Simulation summary

DFT (r2SCAN) run on Sc2Ir3Si5 (space group Ibam) finished: ρ_calc = 8.52 g/cm³, energy relative to competing phases = 20 meV per atom, cohesive energy per atom = 6.21 eV per atom, DOS(EF) = 0.34 per eV per atom
DFT (PBE) run on NiCr2Te4 (space group No. 12) finished: ρ_calc = 7.03 g/cm³, energy relative to competing phases = 33 meV per atom, cohesive energy per atom = 3.40 eV per atom, DOS(EF) = 0.62 per eV per atom
r2SCAN+rVV10 run on Pb4InTe5 (space group No. 139) finished: ρ_calc = 7.87 g/cm³, energy relative to competing phases = 27 meV per atom, cohesive energy per atom = 3.21 eV per atom, DOS(EF) = 0.13 per eV per atom
DFT (r2SCAN) run on YFe2B2 (space group No. 139), no spin finished: ρ_calc = 6.05 g/cm³, cohesive energy per atom = 5.43 eV per atom, DOS(EF) = 1.226 per eV per atom
DFT (r2SCAN) run on EuNiIr (space group No. 74) finished: ρ_calc = 13.08 g/cm³, energy relative to competing phases = -15 meV per atom, cohesive energy per atom = 5.08 eV per atom, DOS(EF) = 1.12 per eV per atom
DFT (PBE) run on elpasolite-type K2NaCuF6 finished: ρ_calc = 3.13 g/cm³, energy relative to competing phases = -55 meV per atom, cohesive energy per atom = 3.64 eV per atom
DFT (PBE) run on Na3LuBr6 (space group No. 163) finished: ρ_calc = 3.72 g/cm³, energy relative to competing phases = -2 meV per atom, cohesive energy per atom = 3.26 eV per atom
r2SCAN+rVV10 run on Rb2NbCl4F2 (space group C2/m) finished: ρ_calc = 3.24 g/cm³, energy relative to competing phases = -12 meV per atom, cohesive energy per atom = 4.18 eV per atom
r2SCAN+D4 run on lanthanum sulfide (space group No. 62) finished: ρ_calc = 4.97 g/cm³; vs measured: density 5 g/cm³ (orthorhombic)
r2SCAN+rVV10 run on ZrNbTe2I2 (space group No. 44) finished: ρ_calc = 6.20 g/cm³, energy relative to competing phases = 30 meV per atom, cohesive energy per atom = 4.30 eV per atom
r2SCAN+rVV10 run on CsBa7Ge3Bi (space group No. 6) finished: ρ_calc = 5.22 g/cm³, energy relative to competing phases = 40 meV per atom, cohesive energy per atom = 3.28 eV per atom
DFT (PBE) run on Nb9Rh (space group No. 83) finished: ρ_calc = 8.83 g/cm³, energy relative to competing phases = -10 meV per atom, cohesive energy per atom = 6.99 eV per atom, DOS(EF) = 1.01 per eV per atom
DFT (r2SCAN) run on BaIrPtGe2 (space group No. 129) finished: ρ_calc = 10.16 g/cm³, cohesive energy per atom = 5.24 eV per atom, DOS(EF) = 0.36 per eV per atom
DFT (r2SCAN) run on ScVH4 (space group P4/mmm) finished: ρ_calc = 3.63 g/cm³, energy relative to competing phases = 13 meV per atom, cohesive energy per atom = 3.51 eV per atom, DOS(EF) = 0.11 per eV per atom
DFT (r2SCAN) run on CoOsBe4 (space group No. 44) finished: ρ_calc = 8.65 g/cm³, energy relative to competing phases = 44 meV per atom, cohesive energy per atom = 4.91 eV per atom, DOS(EF) = 0.24 per eV per atom
DFT (r2SCAN) run on KMnRhS3 (space group No. 166) finished: ρ_calc = 4.01 g/cm³, energy relative to competing phases = 38 meV per atom, cohesive energy per atom = 4.06 eV per atom
r2SCAN+D4 run on (H3O)IO3 (space group No. 161) finished: ρ_calc = 3.87 g/cm³, energy relative to competing phases = 7 meV per atom
DFT (r2SCAN) run on Sr2BN2F (space group Pnma) finished: ρ_calc = 3.94 g/cm³, energy relative to competing phases = -18 meV per atom, cohesive energy per atom = 5.42 eV per atom; vs measured: Sr2BN2F (orthorhombic): density 3.933 g/cm³ (X-ray density)
DFT (r2SCAN) run on lanthanum borate (space group No. 160) finished: ρ_calc = 5.37 g/cm³, energy relative to competing phases = 81 meV per atom, cohesive energy per atom = 6.99 eV per atom; vs measured: LaBO3 (high-temperature monoclinic, P21/m): density 5.12 g/cm³ (X-ray density)
DFT (PBE) run on strontium tellurite (space group No. 198) finished: ρ_calc = 4.73 g/cm³, energy relative to competing phases = 17 meV per atom, cohesive energy per atom = 4.60 eV per atom; vs measured: SrTeO3 (phase not stated): density 4.82 g/cm³
DFT (r2SCAN) run on NiV2Se4 (space group No. 12) finished: ρ_calc = 6.02 g/cm³, energy relative to competing phases = 15 meV per atom, DOS(EF) = 0.08 per eV per atom
DFT (PBE) run on YHfPO2 (space group No. 156) finished: ρ_calc = 7.13 g/cm³, energy relative to competing phases = 81 meV per atom, cohesive energy per atom = 6.73 eV per atom
DFT (PBE) run on CrVO4-type indium phosphate finished: ρ_calc = 4.57 g/cm³, cohesive energy per atom = 5.04 eV per atom; vs measured: density 4.9 g/cm³
DFT (r2SCAN) run on AlB3O3N(BO3) (space group P-6) finished: ρ_calc = 2.45 g/cm³, energy relative to competing phases = 229 meV per atom, cohesive energy per atom = 6.53 eV per atom